Within HSE06 hybrid DFT, a tin substitutional on cobalt (SnCo) in fluorite-type CoSi2 (No. 225) (1 in 8) is found to have a D(E) averaged from about 0.4 eV below to about 0.4 eV above E_F of 0.161 states/eV per atom.